Calculated properties

In the lab, bulk YC2 (CaC2 type (C11a), body-centred tetragonal, I4/mmm) shows a band gap of 0 eV (a metal, no gap). The (001) surface of tetragonal YC2 [I4/mmm] (15.4 Å film) was studied in DFT-LDA, where its calculated electronic band gap equals 0.0 eV.
The (010) surface of W2Ga2Al7 [C2/m] (8.1 Å film) was studied in GGA-PBEsol, where its calculated electronic band gap equals 0.0 eV.
Experimentally, bulk RhAsS (phase not stated) has a band gap of 1.2 eV. Within r2SCAN+D3(BJ)-ATM, RhAsS(110) [P2_13] (4.1 Å film) is found to have a calculated electronic band gap of 0.3 eV.
Experiment gives bulk CuCaO2 (P4/mmm) a band gap of 1.5 eV. CuCaO2(110) [Cmmm] (8.1 Å film) was studied in HSE, where its calculated electronic band gap equals 0.0 eV.
Mg2Ru2Sn [P4/mbm] was studied in r2SCAN+SOC, where its calculated electronic band gap equals 0.0 eV.
NiLaSrO4 [I4mm] was studied in HSE, where its calculated electronic band gap equals 0.0 eV.
The (010) surface of Ba3LaO4 [C2/m] (9.4 Å film) was studied in GGA-PBEsol, where its calculated electronic band gap equals 0.0 eV.
Within PBEsol+DMFT, Fe2MnF8 [I-42m] (remark: not the ground state) is found to have a calculated electronic band gap of 6.2 eV.
Within HSE, a (10-10) film of LaPtPdIn (about 8 Å thick, with Y for the outermost La) is found to have a calculated electronic band gap of 0.0 eV.
Within HSE, ZnSrSb2(001) [Pnma] (11.0 Å film) is found to have a calculated electronic band gap of 0.0 eV.
AlGaSrS4 [P4/nbm] was studied in HSE, where its calculated electronic band gap equals 3.7 eV.
Co3Ga2Ge2 [Immm] was studied in HSE, where its calculated electronic band gap equals 0.0 eV.
Experimentally, Rh3Pu (Pm-3m) has a band gap of 0 eV (AuCu3 type, metallic, no gap). Rh3Pu [Pm-3m] was studied in r²SCAN, where its calculated electronic band gap equals 0.0 eV.
The (100) surface of SrTaIr [P4/nmm] (4.5 Å film) was studied in GGA-PBEsol, where its calculated electronic band gap equals 0.0 eV.
Within GGA-PBEsol, a (110)-oriented slab of CuMoZr2 (about 7 Å thick, with Au for the outermost Cu) is found to have a calculated electronic band gap of 0.0 eV.
The (100) surface of MoCr4 [I4/m] (12.9 Å film) was studied in r2SCAN+rVV10, where its calculated electronic band gap equals 0.0 eV.
Within r²SCAN, AgFrF5(100) [C2/m] (4.4 Å film) is found to have a calculated electronic band gap of 0.0 eV.
Tl2MgSiTe3Se [Cm] was studied in HSE, where its calculated electronic band gap equals 1.2 eV.
Tl2Li3Br5(010) [C2/m] (4.2 Å film) was studied in HISS, where its calculated electronic band gap equals 5.3 eV.
Experimentally, bulk Al2Sr3O6 (Pa-3) has a band gap of 6.3 eV. Al2Sr3O6(101) [I4/mmm] (7.4 Å film) was studied in TASK (remark: doubtful), where its calculated electronic band gap equals 4.1 eV.
Within HSE03, AuNi2PtSc4(10-10) [R-3m] (3.9 Å film) is found to have a calculated electronic band gap of 0.0 eV.
Within GGA-PBEsol, the (010) surface of Sr2AlGeP [P21/m] (4.2 Å film) is found to have a calculated electronic band gap of 0.5 eV.
Within DFT-LDA, Y2Se3(0001) [R-3c] (9.6 Å film) is found to have a calculated electronic band gap of 2.0 eV.
Within HSEsol, Cd4Mg2Se5Te [Cm] is found to have a calculated electronic band gap of 1.7 eV.
In2CuPSe2 [I-4m2] was studied in HSE12, where its calculated electronic band gap equals 1.1 eV.
Within r²SCAN, Ga2TiF8(010) [C2/m] (10.3 Å film) is found to have a calculated electronic band gap of 1.2 eV.
AgRbO2(100) [C2/c] (9.8 Å film) was studied in HSE, where its calculated electronic band gap equals 2.1 eV.
MoVTaC2(11-20) [R3m] (6.0 Å film) was studied in r2SCAN+SOC, where its calculated electronic band gap equals 0.0 eV.
Within PBEsol+D3(BJ), BeAg2SnTe2S2 [C2] is found to have a calculated electronic band gap of 0.4 eV.
Experiment gives bulk Pd2CeSi2 (I4/mmm) a band gap of 0 eV (a metal, no gap). Within r²SCAN, Pd2CeSi2(100) [I4/mmm] (6.2 Å film) is found to have a calculated electronic band gap of 0.0 eV.
A (10-10) film of VAl5 (about 13 Å thick ({11-20} on the underlying hexagonal axes), with In for the outermost Al) was studied in HSE, where its calculated electronic band gap equals 0.0 eV.
Within GW (G₀W₀@r2SCAN), CdLi2GeSe3Te [Cm] is found to have a calculated electronic band gap of 2.4 eV.